First-principles data

r2SCAN0 gives Ba<sub>35</sub>BeO<sub>36</sub> (barium beryllium oxide) (No. 156) a calculated VBM–CBM gap of 4.9 eV.
hybrid DFT (HSE06) predicts that B2 O11 Se1 U2 (No. 2) has a calculated VBM–CBM gap of 3.6 eV.
r2SCAN+rVV10 predicts that the Co-Ga-Al compound Co<sub>2</sub>GaAl (No. 225) has a calculated VBM–CBM gap of 0.0 eV.
hybrid DFT (HSE06) predicts that Ba4 F20 Mo5 O10 Pb1 (No. 1) has a calculated VBM–CBM gap of 4.8 eV.
GW (G₀W₀@r2SCAN) predicts that zinc-blende aluminum phosphide (No. 216) has a calculated VBM–CBM gap of 2.6 eV. In experiments on it, the band gap is 2.45 eV (300 K).
hybrid DFT (HSE06) gives F3 In4 N3 (No. 199) a calculated VBM–CBM gap of 1.6 eV.
r2SCAN+rVV10 predicts that MgHg2Cd8RhS12 (P1) has a calculated VBM–CBM gap of 0.9 eV.
hybrid DFT (HSE06) predicts that As5 P3 Pd1 Pt3 (No. 146) has a calculated VBM–CBM gap of 0.4 eV.